DFT results

An In atom (neighbours O at 2.03, 2.13, 2.16, 2.22 and 2.29 Å; nearest metal Zn at 3.07 Å; 2.91 Å from the defect) at interstitial H (charge +1; as a hydroxyl; nearest metals Zn at 2.4 Å, Zn at 2.4 Å, In at 2.6 Å, Zn at 2.7 Å and In at 2.9 Å) in InGaZnO$_{4}$ (amorphous, quench rate = 3 K/ps) was studied in r2SCAN (remark: not checked against measurements; a learned potential made the glass; without the cell's charged background, about 0.2 eV higher per unit of positive charge; with the core hole its sign may differ), where its initial-state In 1s core-level shift (CLS) from the mean In binding energy in the defect-free film equals 0.35 eV and its change in the atom's initial-state In 1s binding energy on introducing the defect equals 0.21 eV.
Lu-substituted wurtzite Al$_{0.75}$Sc$_{0.25}$N (12.5% cation-site substitution) (stress-free, Al$_{30}$Sc$_{12}$Lu$_{6}$N$_{48}$ SQS supercell, one configuration) was studied in r²SCAN+rVV10, where its piezoelectrically stiffened longitudinal sound velocity along the c axis equals 7.58 km/s.
Within r²SCAN+rVV10, Pca2₁ HfO$_{2}$ with 6.25% Ti on the cation sites ((111) film, -1% epitaxial strain, one Hf$_{30}$Ti$_{2}$O$_{64}$ SQS supercell) is found to have a mass density of 10.366 g/cc and an effective polar phonon frequency of 313 cm^-1.
gaseous Co(mmp)2 (mmp: 1-methoxy-2-methyl-2-propoxo) was studied in r²SCAN-D4//PBE0-D3(BJ) (remark: a ground state's spin is unsure), where its ΔE(BS doublet − quartet) equals -3.3 kJ/mol.